amorphous InGaZnO4 (cooled at 270 K/ps), O atom (bonded to 1 In and 2 Zn; 2.75 Å from the defect) at interstitial H (charge -1; as H on metal; nearest metals Zn at 1.6 Å, Zn at 2.0 Å, In at 2.7 Å, Ga at 2.8 Å and Zn at 3.1 Å) by LAK on r2SCAN geometries (remark: such values missed their lab check; a learned potential made the glass; usually not the lowest form at this charge; includes a lasting rearrangement of the glass) → quadrupole coupling C_Q of ¹⁷O 3.04 MHz
amorphous In-Ga-Zn oxide (In:Ga:Zn = 4:2:3), O atom (bonded to 1 In, 1 Ga and 2 Zn; 2.98 Å from the defect) at interstitial H (charge -1; as H on metal; nearest metals In at 1.7 Å, In at 2.1 Å, Zn at 2.9 Å, Ga at 3.0 Å and In at 3.1 Å) by r2SCAN (remark: such values missed their lab check; a learned potential made the glass; usually not the lowest form at this charge) → quadrupole coupling C_Q of ¹⁷O -2.75 MHz, field-gradient asymmetry η 0.41